First-principles data

Within r2SCAN meta-GGA, hexagonal ThGa₂ (No. 191) is found to have a lowest optical phonon at the zone centre (negative if imaginary) of 29.71 cm⁻¹.

Sn2Si4C5Ge (P3m1) was studied in PET-OMat-S (machine-learned potential), where its lowest optical phonon at the zone centre (negative if imaginary) equals 57.05 cm⁻¹.